First-principles data

| compound | method | remark | result |
|---|---|---|---|
| reaction 1/2 [RhCl(CO)2]2(g) + 2 AlI3(g) → RhAl(s) + AlClI2(g) + 2 CO(g) + 2 I2(g) | r2SCAN+rVV10//rev-vdW-DF2 | this method missed its lab check, putting depositions too far uphill | Δ$_r$G at 300 °C, p$_i$ = 1 bar for every gas 0.47 eV; Δ$_r$G at 400 °C, p$_i$ = 1 bar for every gas 0.16 eV |
| reaction 1/2 [RhCl(PF3)2]2(g) → Rh(s) + 2 PF3(g) + 1/2 Cl2(g) | rev-vdW-DF2 | this method missed its lab check, putting depositions too far uphill | Δ$_r$G at 300 °C, p$_i$ = 1 bar for every gas -0.07 eV |